| Formula | Space group | System | Method | Remark | Result |
|---|---|---|---|---|---|
| alpha-quartz silicon dioxide | P3221 | defect pair of sulfur incorporated on the oxygen sublattice and lithium at an interstitial site, total spin moment of 0 μB in the +1 charge state and 1 μB in the 0 charge state | r2SCAN | a lower electronic state was found; one charge is never the lowest (negative U); the pair isn't bound at some charges; such values missed their lab check | E_rel (q = +1, from the q = 0 geometry) 4.50 eV |
| nickel monosilicide | Pnma | random distribution of interstitial carbon, 6.2 defects per 100 lattice sites, starting position selected by DFT screening | PBEsol | the interstitials may not be on their most stable site; a cell changed shape, which a film might not allow; not fully relaxed | change in energy per interstitial if begun instead on the site that a learned potential chose 0.06 eV |
| iridium dioxide | P42/mnm | indium incorporated on the iridium sublattice | optB86b-vdW on r²SCAN geometries | not checked against measurements | defect formation energy of dissolved In, chemical potentials fixed by bulk In and bulk Ir -1.30 eV |
| a Ga dangling bond (backed by three N) with added SH near the interface of SiO2 on the polar faces of GaN | - | 0.6 Å into the GaN from interface 1, the Ga face, (0001), of GaN against SiO2 | HISS | one site in one model; a lower structure may be missing; the passivant also bonds to other atoms; a nearby site is lower; a lower state of another sort isn't counted; its depth differs with its charge; the same calculation in HSE06 missed its lab check | (+2/0) charge transition level above the VBM of GaN 0.94 eV |
| titanium monosilicide | Pnma | free-standing [010] NW (diameter 1.36 nm), 36 atoms per unit cell, composition Ti18Si18 | RPBE on rescaled r²SCAN geometries | not checked against measurements | energy per atom relative to the bulk crystal at 0 K 0.559 eV per atom; excess energy normalized by the nominal surface area at 0 K 2.03 J/m2 |
| H_i near the a-La2O3/a-SiO2 interface | - | site 1.6 Å deep on the a-La2O3 side of interface 2, coordination 1 La + 1 O for q = +1, 4 La for q = -1, EF at the a-La2O3 VBM, chemical potential from molecular H2 | HSE06 | one site in one model; not checked against measurements | E_form(q = +1) -3.39 eV |
| amorphous mixed oxide of indium, gallium and zinc in the atomic proportions 3:2:1 | - | O atom (of a hydroxyl; neighbours Zn at 2.05 Å (which has 5 O), In at 2.16 Å (6 O), In at 2.63 Å (6 O); H at 0.975 Å; 0.97 Å from the defect) at interstitial H (charge +1; as a hydroxyl; nearest metals Zn at 2.4 Å, Ga at 2.5 Å, In at 2.6 Å, In at 2.9 Å and Ga at 3.0 Å) | LAK with a full core hole on r²SCAN geometries | such values missed their lab check; a learned potential made the glass | change in oxygen K-edge X-ray absorption onset energy from that of the same atom without the defect 1.78 eV; centre-of-gravity shift of the O K-edge absorption spectrum with respect to the same atom in the defect-free cell 0.86 eV |
| β-gallium(III) oxide | - | defect pair of aluminum incorporated on the gallium sublattice and zinc incorporated on the gallium sublattice, charge 0, spin 1/2, on the Ga site with 4 O at a mean 1.84 Å and the Ga site with 6 O at a mean 2.00 Å, about C1 symmetry, nucleus: Ga with 4 O at 1.81 to 1.91 Å, 1.91 Å from the atom with the most spin | HSE06 | the isotropic part lacks core polarization | Fermi contact term for ⁶⁹Ga -65.3 MHz; ⁶⁹Ga anisotropic hyperfine parameter b (A∥ = a + 2b) -1.14 MHz |
| amorphous In-Zn oxide (In:Zn = 5:1) | - | O atom (bonded to 3 In and 1 Zn; 3.91 Å from the defect) at an O vacancy (charge +2; the missing O was bonded to 4 In; nearest metals In at 2.3 Å, In at 2.7 Å, In at 2.7 Å, In at 2.9 Å and In at 3.5 Å) | r2SCAN | not checked against measurements; a learned potential made the glass; includes a lasting rearrangement of the glass; without the cell's charged background, about 0.2 eV higher per unit of positive charge; with the core hole its sign may differ | initial-state O 1s core-level shift (CLS) from the mean O binding energy in the defect-free film -0.22 eV; initial-state O 1s core-level binding energy shift relative to the same atom in the defect-free structure -0.26 eV |
| cleavage of SiF3-SiH2PH2 at its Si-Si bond by HF2⁻ in water, as a cluster model for phosphorus-doped silicon | - | 3 additional explicit water molecules, 1 M etchant, associative mechanism | ωB97M-V/C-PCM//B3LYP-D4 | this method missed its lab check; in ωB97M-V/SMD it lies below a neighboring minimum, so is no barrier from that side | Gibbs free energy of the fourth transition state (2 H transfers) relative to the separated reactants at 25 °C 21.4 kJ/mol |
| gaseous YCl2(NEtMe) | - | name: dichloro(ethylmethylamido)yttrium | G0W0@ωB97X-D3(BJ)//ωB97X-D3(BJ) | not checked against measurements | binding energy of occupied level 13 counted down from the HOMO, degenerate levels counted once 16.2 eV; binding energy of occupied level 14 counted down from the HOMO, degenerate levels counted once 19.5 eV; binding energy of occupied level 15 counted down from the HOMO, degenerate levels counted once 21.7 eV; binding energy of occupied level 16 counted down from the HOMO, degenerate levels counted once 23.5 eV; binding energy of occupied level 17 counted down from the HOMO, degenerate levels counted once 24.3 eV; binding energy of occupied level 18 counted down from the HOMO, degenerate levels counted once 27.3 eV |
| atomic H on Si-terminated tetragonal WSi2(112) with 4.0 N(CH3)2 per nm² preadsorbed | - | slab cell with a surface area of 1.24 nm² | rev-vdW-DF2 | - | minimum adsorbate–surface H–Si distance 1.52 Å |
| 4H-silicon carbide | - | defect pair of sulfur incorporated on the carbon sublattice and a vacancy on the silicon sublattice, 4H polytype, charge -2, on the Si site with 4 C at 1.88 to 1.89 Å and the C site with 4 Si at 1.88 to 1.90 Å, atom: C with 3 Si at 1.78 Å, 2.1 Å from the defect | r2SCAN | - | ground-state q_Bader(C) -2.63 e; Δq_Bader(C) relative to the pristine bulk 0.10 e |
| the gas-phase dissociative ionization e⁻ + Pt(OH)(dmap) → Pt(dmap)⁺ + OH + 2 e⁻ | - | dmap: 1-dimethylamino-2-propoxo | B2GP-PLYP-D3(BJ)//ωB97X-D3(BJ) | not checked against measurements | thermodynamic threshold energy at 0 K 10.27 eV |
| MgO | Fm-3m | Ga on Mg's site next to interstitial H, charge -2, atom: Ga with 1 H at 1.69 Å, 6 O at 2.32 to 2.46 Å and 7 Mg at 2.83 to 2.98 Å, part of the defect | r²SCAN ΔSCF | such values missed their lab check, which had only other elements | Ga 2p XPS chemical shift vs. Ga on the Mg site (q = +1) -3.65 eV; initial-state Ga 2p binding-energy shift with respect to the Ga_Mg defect with charge +1 -3.06 eV; final-state contribution to the Ga 2p core-level shift relative to Ga on the Mg site in charge state +1 -0.59 eV |
| Al diffusion along the coincidence interface of Cu(111) with N-terminated wurtzite AlN(000-1) | - | matched at 13:9 surface cells, rotated by 13.9°, AlN strained by -2.2% and -2.2% | PBEsol | the same calculation in r2SCAN missed its lab check; an idealized interface; the cell's two interfaces act on each other across the thin layer | Al–V pair migration energy along [-101] (Cu sites) 1.34 eV; Al–V pair migration energy along [1-21] (Cu sites) 1.34 eV; Al interstitial(cy) migration barrier along [-101] 0.79 eV; Al interstitial(cy) migration barrier along [1-21] 0.79 eV |
| nitrided SiO2 on the polar faces of 4H-SiC | - | Si atom (bonded to 1 F at 1.60 Å and 3 C at 1.88 Å; bonded to the added F; 0.8 Å into the 4H-SiC from the interface at the Si face (0001) of 4H-SiC) at a Si dangling bond (backed by three C) with added F (charge 0; at the interface at the Si face (0001) of 4H-SiC) in a stack | r²SCAN ΔSCF on HSE06 geometries | atoms' shifts narrowly missed their lab check; one small model of the interface; the frozen core made Si's shifts 12% too large in test molecules | shift in the silicon 2p core-electron binding energy from its mean inside the pristine 4H-SiC 0.88 eV |
| nickel disilicide | Fm-3m | Os solute, chemical potentials bounded by the elemental phases or spontaneous vacancy formation, competing compounds not considered | PBEsol on r²SCAN geometries | not checked against measurements | equilibrium activation energy for diffusion by the interstitial mechanism, relative to its most stable site (Ni-rich limit) 4.75 eV; equilibrium activation energy for diffusion by the interstitial mechanism, relative to its most stable site (Si-rich limit) 6.11 eV |
| rutile germania | P42/mnm | diffusion of interstitial antimony, path: the lowest for long-range travel, charge +3 | r2SCAN | a rival form or path lies close; not checked against measurements | pressure derivative of the migration barrier, dE_m/dP 1.2 Å^3; rate of change of the diffusion barrier with equibiaxial tensile strain in the (001) plane -180 meV/%; lower limit over orientations of the slope of hopping barrier versus tensile strain, uniaxial loading along [100] -130 meV/%; maximum strain derivative of the migration barrier over orientations, uniaxial stress along [100] (tensile strain positive) 35 meV/% |
| amorphous mixed oxide of indium, gallium and zinc in the atomic proportions 1:3:6 | - | Zn atom (bonded to 4 O; 3.62 Å from the defect) at interstitial H (charge -1; as a hydroxyl; nearest metals Zn at 2.6 Å, Zn at 2.7 Å, Zn at 2.9 Å, Ga at 3.0 Å and In at 3.2 Å) | r2SCAN | not checked against measurements; a learned potential made the glass; it may ionize in a larger cell; metals trap two of the electrons, and in HSE06 such forms are almost never as stable as charge +1; without the cell's charged background, about 0.2 eV higher per unit of positive charge; with the core hole its sign may differ | initial-state Zn 1s core-level shift (CLS) from the mean Zn binding energy in the defect-free film -0.35 eV; initial-state Zn 1s core-level binding energy shift relative to the same atom in the defect-free structure -0.06 eV |
| amorphous In-Ga-O with In:Ga = 3:1 | - | O atom (bonded to 4 In; 3.94 Å from the defect) at interstitial H (charge -1; as H on metal; nearest metals In at 1.7 Å, In at 2.0 Å, In at 3.0 Å, In at 3.3 Å and In at 3.4 Å) | r2SCAN | such values missed their lab check; a learned potential made the glass; usually not the lowest form at this charge | nuclear quadrupole coupling constant C_Q of ¹⁷O 2.41 MHz; asymmetry parameter η of the electric field gradient tensor 0.18 |
| gaseous Si(NH2)2 | - | name: diamidosilicon | binary-encounter-Bethe (BEB) theory on G0W0 levels//ωB97X-D3(BJ) | not checked against measurements | electron energy at the peak of the ionisation cross section 68 eV |
| (111) face of silicon whose topmost atoms each carry a single hydrogen atom | - | S atom (in SH; bonded to H, and to Si of the surface) of reacted atomic S (turned into SH (with H from the slab, on Si)), adsorption density 0.87 nm⁻² | HSE06 ΔSCF on r²SCAN+rVV10 geometries | not checked against measurements; other products may be lower | S 2p3/2 core-level shift with respect to S bound to 2 H atoms in gaseous H2S -2.98 eV |
| amorphous In-Zn oxide (In:Zn = 1:5) | - | Zn atom (bonded to 4 O; 3.32 Å from the defect) at an O vacancy (charge +2; the missing O was bonded to 1 In and 3 Zn; nearest metals Zn at 2.2 Å, In at 2.3 Å, Zn at 2.3 Å, Zn at 2.5 Å and Zn at 3.3 Å) | r2SCAN | such values missed their lab check; a learned potential made the glass | nuclear quadrupole coupling constant C_Q of ⁶⁷Zn 19.8 MHz; asymmetry parameter η of the electric field gradient tensor 0.54 |